First-principles data

- rhombohedral InCu2TlCl6 in R-3: WC (remark: doubtful: it includes the strain energy of another functional's geometry) ΔEf -0.8 eV atom⁻¹
- rhombohedral KCl3 (potassium trichloride) in R-3m: PET-OMAD-S (machine-learned potential) ΔEf -1.0 eV atom⁻¹
- monoclinic AgPt3Pd in C2/c: BLYP (remark: doubtful: it includes the strain energy of another functional's geometry) ΔEf 0.1 eV atom⁻¹
- Pt4NbW3 in I4/mmm: HSE06 ΔEf -0.4 eV atom⁻¹
- orthorhombic MoNb2Ta4 in Cmmm: PET-OMat-S (machine-learned potential) ΔEf 0.1 eV atom⁻¹
- tetragonal ZnInMg5 in P4/mmm: r2SCAN+D3(BJ) ΔEf 0.0 eV atom⁻¹
- monoclinic AlZnCo3Ca in P2/m: r2SCAN+rVV10 ΔEf -0.1 eV atom⁻¹
- orthorhombic CuScBaTe3 in Cmcm: PBEsol ΔEf -1.2 eV atom⁻¹
- Sn7S5Se2 in R-3m: PBEsol ΔEf -0.5 eV atom⁻¹
- Ge3C in R3m: PET-OMAD-S (machine-learned potential) ΔEf 0.5 eV atom⁻¹
- trigonal Mo4W2C5Si in P3m1: OFR2 (remark: doubtful: it includes the strain energy of another functional's geometry) ΔEf -0.2 eV atom⁻¹
- cubic ZrBa6O8 in Fm-3m: r2SCAN ΔEf -3.0 eV atom⁻¹